nitrogen substituting for oxygen in amorphous InGaZnO4 generated with a cooling rate of 270 K/ps (fourfold O site in the pristine host, with Ga at 1.84 Å, Zn at 2.05 and 2.18 Å, and In at 2.14 Å) was studied in HISS (remark: a learned potential made the glass; not checked against measurements, and a related check on crystals missed; a single hole may be bound too weakly; one site in one model), where its transition level below conduction band (+1/0) equals 1.93 eV, its transition level below conduction band (0/-1) equals 1.50 eV, its transition level above valence band (+1/0) equals 1.32 eV and its transition level above valence band (0/-1) equals 1.75 eV.